C4H14Br2N2NiO6 (space group P2_1/c, monoclinic) / r²SCAN+U+rVV10 / magnetization M 0.07 Bohr magnetons per atom
Pd2ZrSc (space group P4/mmm, tetragonal) / r2SCAN meta-GGA / d ln M/d ln V 1.12 / modulus of hydrostatic compression 130 GPa
YbVO4 (space group I41/amd) / r2SCAN meta-GGA / absolute value of eQV_zz/h at the oxygen nucleus 1.27 MHz / highest O NQR frequency 0.344 MHz
NbGdSrBaO6 (space group P-1, triclinic) / r2SCAN meta-GGA / Ba-site Vzz 3.28 ×10²¹ V/m² / quadrupole asymmetry parameter for barium 0.94 / absolute value of eQV_zz/h at the barium nucleus 18.7 MHz / highest Ba NQR frequency 10.6 MHz / Sr-site Vzz -6.80 ×10²¹ V/m² / quadrupole asymmetry parameter for strontium 0.33